compound; case; method; mean length of its Si-N bonds to the surface (before the kick) [Å]; length of its Si-O bond to the surface (before the kick) [Å]; length of its O-Si bond to the surface (before the kick) [Å]; Si-O bond length within the group (before the kick) [Å]; total Bader charge of the group (before the kick) [e]; Bader charge of the kicked Si (before the kick) [e]
initially bare β-Si3N4(10-10), then modified (2 N replaced by 3 O: 3.0 per nm²); recoil ejection of SiO from the surface, kick along the outward normal to the group SiO as a whole with ligands that it shared with its neighbours, which has 2 Si-N, 1 Si-O and 1 O-Si bonds to the surface and whose Si lies 0.88 Å below the highest atom, 1.32 nm² cell at 0 K; DFT-r2SCAN; 1.79; 1.68; 1.71; 1.67; 1.50; 3.09